At the transition-state theory on ωB97M-V//r2SCAN+rVV10 level, the reaction Ru(EtCp)2 → Ru(EtCp)* + EtCp* (Ru(EtCp)2 = bis(ethylcyclopentadienyl)ruthenium) on bare a-HfO2 (in-plane cell area 1.19 nm², pressure of the gas 10 Pa) (remark: r2SCAN+rVV10 missed its lab check on sticking probabilities; a lower path may exist; crowded by its periodic images; one patch of a glass that a learned potential made) shows an Arrhenius activation energy of the reaction from the adsorbed state at 250 °C of 2.62 eV, a log10 of the first-order rate constant for reaction of the adsorbed species, in s⁻¹, at 250 °C of -12.0 and a log10(forward TOF / s⁻¹) at 250 °C, without the back reaction of -12.1.
At the RPBE//r2SCAN+rVV10 level, the reaction MoO2Br2 → MoO2Br* + Br* on bare (110) face of tungsten (1.13 nm² periodic slab model) (remark: not checked against measurements) shows a final-state energy with products adsorbed, relative to reactants at infinite separation of -3.41 eV.
At the r2SCAN+rVV10 level, H2O adsorbed on a full inhibitor layer of ethanol (bound by EtOH + OH* → C2H5O* + H2O; 5.6 per nm²) on Cu2O(100) surface bearing 5.6 bridging OH groups per nm², representing the native oxide of copper (1.43 nm² periodic slab model) shows a shortest hydrogen–oxygen distance, from the molecule to the surface of 1.86 Å and a net Bader charge of the adsorbed molecule of -0.02 e.
At the HSE06-D3(BJ)//r2SCAN+rVV10 level, the reaction MoO2Cl2 → MoO2Cl* + Cl* at a full inhibitor layer of aniline (bound by aniline + OH* → C6H6N* + H2O; 3.6 per nm²) on wurtzite CoO(0001) with 5.7 bridging OH per nm² (a model of cobalt's native oxide) (1.40 nm² cell) (remark: not checked against measurements; a higher saddle may lie on the way; from a constrained structure, not a true saddle) shows a ΔETS (vs. separated reactants) of -2.08 eV, a transition-state energy relative to the adsorbed state of -0.15 eV and a change in transition-state energy on inhibition, inhibited minus uninhibited, most favourable site on each surface of 0.49 eV.
According to optB88-vdW//r2SCAN+rVV10, the reaction C8H18O3P* + H2O → OctPO3H2 + OH* at a full inhibitor layer of octylphosphonic acid (bound by OctPO3H2 → PC8H18O3* + ½ H2; 5.7 per nm²) on bare (0001) face of ruthenium (1.57 nm² periodic slab model) (remark: r2SCAN+rVV10 missed its lab check on layers' densities and losses; other bonds change too; the gaseous product is hardly bound there) has a final-state energy with products adsorbed, relative to reactants at infinite separation of 2.27 eV.
At the transition-state theory on HSE06-D3(BJ)//r2SCAN+rVV10 level, the reaction N-H* + MoOCl4 → N-MoCl4(OH)* on NH2-terminated α-cristobalite SiO2(101) (4.9 NH2/nm²) (in-plane cell area 1.63 nm², pressure of the gas 10 Pa) (remark: r2SCAN+rVV10 missed its lab check on sticking probabilities; other bonds change too; the saddle may be that of another motion; the slab has a lower form; the surface is metastable, as it has a lower form; with estimated vibrations) shows a log10 of the first-order rate constant for reaction of the adsorbed species, in s⁻¹, at 250 °C of -2.8.
According to transition-state theory on r2SCAN+rVV10, bis(ethylcyclopentadienyl)ruthenium adsorbed on a full inhibitor layer of phenylphosphonic acid (bound by PhPO3H2 → PC6H6O3* + ½ H2; 4.5 per nm²) on bare (100) face of TiN (1.78 nm² periodic slab model) (remark: not checked against measurements; its electronic state is in doubt; with estimated vibrations) has an Arrhenius E_des for intact molecular desorption at 250 °C of 0.63 eV, a base-10 logarithm of the Arrhenius A factor for non-dissociative desorption in s⁻¹ at 250 °C of 18.2, a lg(k_des/s⁻¹), molecular desorption, T = 150 °C of 10.8 and a lg(k_des/s⁻¹), molecular desorption, T = 250 °C of 12.2.
At the optB88-vdW//r2SCAN+rVV10 level, the reaction HfCl4 → HfCl3* + Cl* at a full inhibitor layer of aniline (bound by aniline → C6H6N* + H*; 3.6 per nm²) on unpassivated (111)-oriented CoSi2 with a terminal Si-Co-Si trilayer (1.10 nm² periodic slab model) (remark: not checked against measurements; the top may be a constrained point on the way into the layer) shows a ΔETS (vs. separated reactants) of 0.59 eV and a change in transition-state energy on inhibition, inhibited minus uninhibited, most favourable site on each surface of 1.41 eV.
According to transition-state theory on r2SCAN+rVV10, the reaction MoO2Cl2 → MoO2Cl* + Cl* at a full inhibitor layer of (dimethylamino)trimethylsilane (bound by SiMe3(NMe2) → SiC3H9* + C2H6N*; 1.1 per nm²) on O-precovered Mo(110) (θ = 0.5 ML, threefold hollows, 2×1 structure) (in-plane cell area 1.82 nm², pressure of the gas 10 Pa) (remark: not checked against measurements; from a constrained structure, not a true saddle; the inhibitors move aside, over an unknown barrier; the product can fall back, so it assumes a further step that takes 1 s; with estimated vibrations) has a log₁₀ of the net reaction rate per surface site (s⁻¹) at 250 °C, side reactions ignored of 0.0, a log₁₀ of the net reaction rate per surface site (s⁻¹) at 400 °C, side reactions ignored of -0.2 and a log₁₀ of the net reaction rate per surface site (s⁻¹) at 550 °C, side reactions ignored of -0.3.
According to HSE06-D3(BJ)//r2SCAN+rVV10, the reaction Mo(CO)6 → MoC6O6(NH2)* (in which the surface's Si-N bond parts, with what it took from the surface in brackets) on dimerized Si(100)-(2×1) slab bearing one NH2 per dimer along one side of the row and one H per dimer along the other (1.18 nm² periodic slab model) (remark: r2SCAN+rVV10 missed its lab check on barriers) has a transition-state energy relative to the adsorbed state of 1.17 eV and a ΔETS (vs. separated reactants) of 0.57 eV.
According to rev-vdW-DF2//r2SCAN+rVV10, MoCl5 adsorbed on bare β-Mo2N(001) (1.44 nm² cell) (remark: not checked against measurements; its electronic state is in doubt; r2SCAN+rVV10's magnetism here may be an artefact; the slab has a lower form) has an adsorption energy for molecular (undissociated) adsorption, negative if favourable of -6.42 eV.
According to rev-vdW-DF2//r2SCAN+rVV10, the reaction C5H7O2* + H2O → Hacac + OH* at a full inhibitor layer of acetylacetone (enol) (bound by Hacac → C5H7O2* + ½ H2; 2.4 per nm²) on bare (111) face of platinum (1.67 nm² periodic slab model) (remark: r2SCAN+rVV10 missed its lab check on layers' densities and losses; other bonds change too) has a final-state energy with products adsorbed, relative to reactants at infinite separation of 0.31 eV, a net reaction energy with reactants and products at infinite separation of 1.03 eV and a byproduct desorption energy, E_des of 0.72 eV.
According to optB88-vdW//r2SCAN+rVV10, MoCl5 adsorbed on a full inhibitor layer of aniline (bound by aniline + OH* → C6H6N* + H2O; 3.8 per nm²), less one molecule per cell, on disordered RuO2 layer on Ru(0001), with 3.8 OH per nm² (a model of ruthenium's native oxide) (1.57 nm² cell) (remark: not checked against measurements; its electronic state is in doubt; one patch of a glass that a learned potential made) has an adsorption energy for molecular (undissociated) adsorption, negative if favourable of -1.50 eV.
According to HSE06-D3(BJ)//r2SCAN+rVV10, the reaction WF6 → WF5* + F* at a full inhibitor layer of (dimethylamino)trimethylsilane (bound by SiMe3(NMe2) + H* → SiC3H9* + C2H7N; 2.7 per nm²) on a-Al2O3 slab with 7.2 surface OH per nm² (1.11 nm² periodic slab model) (remark: not checked against measurements; one patch of a glass that a learned potential made; the slab has a lower form) has a ΔETS (vs. separated reactants) of 0.91 eV, a transition-state energy relative to the adsorbed state of 1.36 eV, a change in transition-state energy on inhibition, inhibited minus uninhibited, most favourable site on each surface of 2.41 eV and a final-state energy with products adsorbed, relative to reactants at infinite separation of 0.83 eV.
According to transition-state theory on ωB97M-V//r2SCAN+rVV10, the reaction O-H* + HfCl4 → O-HfCl3* + HCl at a full inhibitor layer of (dimethylamino)trimethylsilane (bound by SiMe3(NMe2) + H* → SiC3H9* + C2H7N; 3.3 per nm²), less one molecule per cell, on Si0.5Ge0.5(100) with Si–Ge dimers each carrying OH on the Si and H on the Ge, the OH alternating sides along the row (in-plane cell area 1.22 nm², pressure of the gas 10 Pa) (remark: not checked against measurements; one random arrangement of the alloy; with estimated vibrations) has a log₁₀ of the net reaction rate per surface site (s⁻¹) at 150 °C, side reactions ignored of 1.6, a log₁₀ of the net reaction rate per surface site (s⁻¹) at 250 °C, side reactions ignored of 2.8 and a log₁₀ of the net reaction rate per surface site (s⁻¹) at 350 °C, side reactions ignored of 2.3.
At the rev-vdW-DF2//r2SCAN+rVV10 level, tris(tert-butoxy)(hydroxy)silane adsorbed on bare (111) face of copper (1.48 nm² periodic slab model) (remark: this method missed its lab check on desorption) shows an adsorption energy for molecular (undissociated) adsorption, negative if favourable of -0.94 eV.
According to transition-state theory on r2SCAN+rVV10, MoF6 adsorbed on bare (111) face of rhodium (0.99 nm² periodic slab model) (remark: r2SCAN+rVV10's magnetism here may be an artefact) has an Arrhenius E_des for intact molecular desorption at 250 °C of 1.50 eV, a base-10 logarithm of the Arrhenius A factor for non-dissociative desorption in s⁻¹ at 250 °C of 15.5, a lg(k_des/s⁻¹), molecular desorption, T = 150 °C of -2.3, a lg(k_des/s⁻¹), molecular desorption, T = 250 °C of 1.1, a lg(k_des/s⁻¹), molecular desorption, T = 350 °C of 3.4 and a lg(k_des/s⁻¹), molecular desorption, T = 450 °C of 5.1.
According to r2SCAN+rVV10, the reaction O-H* + Ru(EtCp)2 → O-Ru(EtCp)* + EtCpH (Ru(EtCp)2 = bis(ethylcyclopentadienyl)ruthenium) on hydroxylated rutile SnO2(110), with 4.7 terminal OH and 4.7 bridging OH per nm² (1.29 nm² cell) (remark: this method missed its lab check on barriers; an electron probably moves on adsorption; sensitive to the slab's thickness) has a transition-state energy relative to the adsorbed state of 2.22 eV.
According to transition-state theory on HSE06-D3(BJ)//r2SCAN+rVV10, (cyclopentadienyl)tris(dimethylamido)hafnium adsorbed on a full inhibitor layer of octylphosphonic acid (bound by OctPO3H2 + NH2* → PC8H18O3* + NH3; 4.3 per nm²), less one molecule per cell, on amorphous Si3N4 with 4.3 NH2 and 4.3 NH per nm² (1.16 nm² cell) (remark: not checked against measurements; one patch of a glass that a learned potential made; the reference layer relaxed to a lower form; the slab has a lower form; with estimated vibrations) has a lg(k_des/s⁻¹), molecular desorption, T = 150 °C of 12.2.
At the optB88-vdW//r2SCAN+rVV10 level, the reaction Ru(cymene)(chd·H)* + H2 → RuH(cymene)(chd·H)* + H* (with that H on an atom that held the fragment, and then RuC16H24 leaves to the gas) on amorphous TiO2 with 4.1 OH per nm², carrying the product of O-H* + Ru(cymene)(chd) → O-Ru(cymene)(chd·H)* (1.46 nm² cell) (remark: not checked against measurements; one patch of a glass that a learned potential made) shows a final-state energy with products adsorbed, relative to reactants at infinite separation of 0.13 eV, a net reaction energy with reactants and products at infinite separation of 1.89 eV and a byproduct desorption energy, E_des of 1.76 eV.
According to transition-state theory on HSE06-D3(BJ)//r2SCAN+rVV10, the reaction O-H* + Ru(C6H6)(chd) → O-Ru(chd)(C6H6·H)* (Ru(C6H6)(chd) = (benzene)(1,3-cyclohexadiene)ruthenium) on hydroxylated monoclinic ZrO2(-111) with 4.5 bridging OH nm⁻² (in-plane cell area 1.33 nm², pressure of the gas 10 Pa) (remark: r2SCAN+rVV10 missed its lab check on sticking probabilities; a higher saddle may lie on the way; a lower path may exist; with estimated vibrations) has a log10 of the first-order rate constant for reaction of the adsorbed species, in s⁻¹, at 250 °C of -10.5.
At the transition-state theory on HSE06-D3(BJ)//r2SCAN+rVV10 level, the reaction MoF5* + H2 → MoHF4* + HF on amorphous WO3 with 4.1 OH per nm² (a model of tungsten's native oxide), carrying the product of MoF6 → MoF5* + F* (in-plane cell area 1.46 nm², pressure of the gas 10 Pa) (remark: not checked against measurements; a higher saddle may lie on the way; an unconfirmed saddle; one patch of a glass that a learned potential made; the precursor's own reaction is doubtful) shows an Arrhenius activation energy of the reaction from the adsorbed state at 250 °C of 1.57 eV, a log10 of the first-order rate constant for reaction of the adsorbed species, in s⁻¹, at 250 °C of -4.6 and a lg of the reactive collision probability at the surface at 250 °C of -17.6.
At the transition-state theory on rev-vdW-DF2//r2SCAN+rVV10 level, the reaction Hf(NMe2)4 → Hf(NMe2)3* + NMe2* (with further changes of bonds; Hf(NMe2)4 = tetrakis(dimethylamido)hafnium) on NiSi(010) (bare, space group Pnma, shortest axis b) (in-plane cell area 1.13 nm², pressure of the gas 10 Pa) (remark: this method missed its lab check on sticking probabilities; a lower path may exist; crowded by its periodic images; other bonds change too; the slab has a lower form) shows an Arrhenius activation energy of the reaction from the adsorbed state at 250 °C of 0.99 eV, a log10 of the first-order rate constant for reaction of the adsorbed species, in s⁻¹, at 250 °C of 4.1, a log kb (base 10, backward reaction, s⁻¹) at 250 °C of 1.5 and a log10(forward TOF / s⁻¹) at 250 °C, without the back reaction of 3.8.